First-principles data

We ran DFT (LDA) on GaS4Sb3Te2 (Cm) and found that its DOS near EF (about ±0.2 eV) is 0.251 states/eV per atom.
When CGe3Si2 (Imm2) (+1.5% shear strain between [010] and [100]) is calculated with GFN1-xTB (tight binding), the DOS near EF (about ±0.2 eV) is 0.028 states/eV per atom, the strain energy is 0.452 meV atom⁻¹ and the tangential stress is 0.495 GPa.
When AlC2TiV4 (P-6m2) is calculated with WC, the DOS near EF (about ±0.2 eV) is 0.929 states/eV per atom.
We ran BEEF-vdW on TiAl3-type Pt3V (+3% biaxial strain in the (100) plane, other dimensions held) and found that its DOS near EF (about ±0.2 eV) is 0.948 states/eV per atom, its mean Fermi velocity ⟨vF⟩ is 3.155 10⁵ m/s, its electron spin polarization in an energy window around EF is 41.62 %, its largest local spin magnetic moment μ_spin is 1.026 Bohr magnetons, its strain energy is 35.91 meV atom⁻¹ and its mean biaxial stress (tension positive) is 11.93 GPa. As measured, unstrained Pt3V (phase not stated) has an ordered moment of 1 μB (for V, 1.7 K, atomically ordered).
We ran HSE12s+SOC on Al3Cu2PdZr3 (P-62m) and found that its DOS near EF (about ±0.2 eV) is 0.411 states/eV per atom.
We ran DFT-PBEsol on AgHf2Pd3 (P4mm) and found that its DOS near EF (about ±0.2 eV) is 0.373 states/eV per atom, its isotropic shear modulus μ (Hill approximation) is 65.96 GPa, its E_VRH is 175.1 GPa, its elastic constant C11 is 218.0 GPa, its elastic constant C12 is 159.4 GPa and its elastic constant C13 is 121.6 GPa.
When SiTaV (P4/nmm) is calculated with DFT-PBEsol, the DOS near EF (about ±0.2 eV) is 0.765 states/eV per atom, the ħω_p (directional average) is 3.805 eV, the bare in-plane plasma frequency ωp,ab is 4.311 eV, the c-axis unscreened plasma energy is 2.500 eV, the orientation-averaged ρλ product is 13.32 10⁻¹⁶ Ω m² and the resistivity–mean free path product in the basal plane is 11.12 10⁻¹⁶ Ω m².
We ran MN15-L on 1T-Se2V (P-3m1) (+1.6% biaxial strain in the (0001) plane, other dimensions held) and found that its DOS near EF (about ±0.2 eV) is 0.471 states/eV per atom, its mean Fermi velocity ⟨vF⟩ is 1.826 10⁵ m/s, its electron spin polarization in an energy window around EF is 85.03 % and its largest local spin magnetic moment μ_spin is 1.662 Bohr magnetons.